Computed values

* GaAl3O6 (space group R3), +2.4% biaxial strain in the (0001) plane: r²SCAN hole mass (harmonic mean over directions) 1.011 m_e
* ordered Sc0.25Al0.75N (space group Cm, monoclinic): r²SCAN hole mass (harmonic mean over directions) 3.012 m_e
* HfO4Sn (space group P-421m, tetragonal): r²SCAN hole mass (harmonic mean over directions) 1.705 m_e, shear modulus (Hill average) 103.5 GPa, Young's modulus (Hill average) 268.6 GPa, elastic constant C11 276.0 GPa, elastic constant C12 190.5 GPa
* ordered Hf0.5Ti0.5S2 (space group P3m1, trigonal): rev-vdW-DF2 hole mass (harmonic mean over directions) 0.294 m_e
* Zn2CdGa2GeO8 (space group Cm): GGA-PBE (remark: doubtful) hole mass (harmonic mean over directions) 2.432 m_e
* Ag2TaNbO6 (space group R3), +3.6% biaxial strain in the (0001) plane: TPSS (remark: doubtful) hole mass (harmonic mean over directions) 2.803 m_e
* AsMnNa (space group P4/nmm, tetragonal): DFT-LDA (remark: doubtful: the gap is so narrow that the bands may be inverted) hole mass (harmonic mean over directions) 0.366 m_e
* Li2N2Th (space group P-3, trigonal), at 6 GPa: r²SCAN hole mass (harmonic mean over directions) 0.890 m_e
* ordered Mg0.875Zn0.125Se0.75Te0.25 (space group Amm2, orthorhombic): GGA-PBEsol (remark: doubtful) hole mass (harmonic mean over directions) 0.678 m_e
* tausonite (strontium titanate), biaxial ε∥ = +0.75%, (001) plane: GGA-PBEsol (remark: doubtful) hole mass (harmonic mean over directions) 1.124 m_e
* SnSiO4 (space group Cc), -1.2% uniaxial strain along [010]: GGA-PBEsol (remark: doubtful) hole mass (harmonic mean over directions) 3.763 m_e
* ScIn2AlO6 (space group R3): GGA-PBEsol (remark: doubtful: the differences between the cells may be largely numerical noise or rounding) hole mass (harmonic mean over directions) 2.399 m_e
* HfSiO4 (hafnium silicate) (space group P-421m, tetragonal), at 5 GPa: GGA-PBEsol hole mass (harmonic mean over directions) 2.142 m_e
* YSc2InN4 (space group R3m), -3.6% biaxial strain in the (0001) plane, other dimensions held: DFT-LDA hole mass (harmonic mean over directions) 0.395 m_e
* Ge3HfO8 (space group Immm, orthorhombic), under uniaxial strain of +1.5% in the [010] direction: GGA-PBE hole mass (harmonic mean over directions) 1.658 m_e, energy relative to the unstrained cell 2.163 meV/atom, uniaxial stress, positive in tension 4.277 GPa
* ordered NaPbCl1.5I1.5 (space group P-4m2, tetragonal), at 0.5 GPa: DFT-LDA hole mass (harmonic mean over directions) 0.483 m_e
* AlBP2 (space group Pm, monoclinic), under uniaxial strain of +1% in the [001] direction: mBJ hole mass (harmonic mean over directions) 0.420 m_e
* ordered Sc0.5In0.5N (space group P4/mmm, tetragonal), ε = +1% along [110], all other strain components zero: LAK (remark: doubtful) hole mass (harmonic mean over directions) 0.626 m_e
* HfSnSSe3 (space group P3m1), +2% biaxial strain in the (0001) plane: PBE+D3(BJ) hole mass (harmonic mean over directions) 0.464 m_e, energy relative to the unstrained cell 7.972 meV/atom, mean in-plane stress, positive in tension 2.582 GPa
* K2LiS4V (space group Fddd, orthorhombic): PBEsol+U hole mass (harmonic mean over directions) 1.949 m_e
* Cu3KO2 (space group R-3m, rhombohedral): GGA-PBEsol hole mass (harmonic mean over directions) 3.236 m_e
* ordered Sn1.5Ge0.5SiN4 (space group Pm, monoclinic), under uniaxial strain of -2% in the [001] direction: GGA-PBE (remark: doubtful) hole mass (harmonic mean over directions) 4.275 m_e
* Al3As2Sb (space group P3m1): GGA-PBEsol hole mass (harmonic mean over directions) 0.227 m_e, shear modulus (Hill average) 35.02 GPa, Young's modulus (Hill average) 88.90 GPa, elastic constant C11 116.7 GPa, elastic constant C12 40.08 GPa
* Sc2TaBiO8 (space group I-4): vdW-DF2 hole mass (harmonic mean over directions) 1.914 m_e